First-principles data

At the r²SCAN+D4 level, the (110) surface of Sr2Ca (I4/mmm) (11.6 Å film) shows a density of states within about 0.2 eV of the Fermi level of 1.244 states/eV per atom.
According to hybrid DFT (HSE06), Ti3Ru (110) (Fm-3m) (11.0 Å film) (remark: doubtful: the cells may be in different spin or electronic states, so their differences needn't come from the stated change) has a density of states within about 0.2 eV of the Fermi level of 0.414 states/eV per atom, a spin polarisation near the Fermi level of 6.41 % and a largest spin moment on one atom of 1.593 μB.
At the DFT-PBEsol level, Mn4FeNi5 (100) (C2/m) (11.5 Å film) shows a density of states within about 0.2 eV of the Fermi level of 0.860 states/eV per atom, a spin polarisation near the Fermi level of -56.47 % and a largest spin moment on one atom of 3.843 μB.
At the N12 level, NiGe4 (001) (P4/nbm) (10.4 Å film) shows a density of states within about 0.2 eV of the Fermi level of 0.365 states/eV per atom.
According to r²SCAN+D3(BJ), CaMgCu (100) (P4/nmm) (4.2 Å film) (remark: doubtful) has a density of states within about 0.2 eV of the Fermi level of 0.498 states/eV per atom.
At the DFT-PBEsol level, Nb5Se4 (I4/m) shows a density of states within about 0.2 eV of the Fermi level of 0.534 states/eV per atom.
At the DFT (r2SCAN) level, Sc3Ru3Ge2Si (10-10) (P-62m) (6.0 Å film) shows a density of states within about 0.2 eV of the Fermi level of 0.731 states/eV per atom.
At the DFT (r2SCAN) level, Mg2Sc2Pt3 (R-3m) shows a density of states within about 0.2 eV of the Fermi level of 0.517 states/eV per atom.
At the DFT (LDA) level, SrCa4Ag2 (100) (P2_1/m) (7.7 Å film) shows a density of states within about 0.2 eV of the Fermi level of 0.830 states/eV per atom.
According to DFT (r2SCAN), V4InGaC2 (11-20) (P-6m2) (7.4 Å film) has a density of states within about 0.2 eV of the Fermi level of 0.678 states/eV per atom.
According to HISS, MnFe3Co (010) (Cmmm) (9.9 Å film) has a density of states within about 0.2 eV of the Fermi level of 0.335 states/eV per atom, a spin polarisation near the Fermi level of -48.04 % and a largest spin moment on one atom of 3.699 μB.
At the DFT-PBEsol level, YAu4 (C2/m) (remark: doubtful: it relaxed to a cell whose proportions differ from the given one's by over 8%) shows a density of states within about 0.2 eV of the Fermi level of 0.267 states/eV per atom.
According to DFT (LDA), the (100) surface of MoRuGe4 (P21/m) (18.9 Å film) has a density of states within about 0.2 eV of the Fermi level of 0.422 states/eV per atom.
According to hybrid DFT (HSE06), a (10-10)-oriented slab of Hf2Ni4ZnIn (about 7 Å thick, with Co for the outermost Ni) has a density of states within about 0.2 eV of the Fermi level of 0.418 states/eV per atom.
According to optB88-vdW, NbPdSi (110) (Pnma) (9.7 Å film) has a density of states within about 0.2 eV of the Fermi level of 0.663 states/eV per atom.
According to DFT-PBEsol, the (110) surface of InTeS (Cmcm) (11.3 Å film) has a density of states within about 0.2 eV of the Fermi level of 0.220 states/eV per atom.